Computed values

With revTPSS, we obtain for Br3 Cs2 Ge2 I3 (Cm, #8) (remark: doubtful: it includes the strain energy of another functional's geometry) a formation energy per atom of -1.07 eV atom⁻¹.
Calculations on the (100) facet of Hf1 Ir1 Si2 (Pmn21, #31) (8.1 Å thick film) with DFT (PBEsol) yield a work function φ of 4.56 eV.
Calculations on Mg substituting for Na in NaSrIn3P4 (P-43m) (1 in 4) with r2SCAN meta-GGA yield a unit-cell parameter a of 6.308 Å, a mean dopant-site bond length (CN = 4) of 2.477 Å and a volume change per atom of 0.672 %.
With r2SCAN+D3(BJ), we obtain for a 2D slab of Bi4 Ge1 Sn1 Te8 (Cm, #8) (2-layer stack) a nearest-neighbor distance averaged over all atoms of 3.019 Å, a vertical height h between the lowest and highest atoms of 25.77 Å and an average spacing between adjacent layers of 14.37 Å.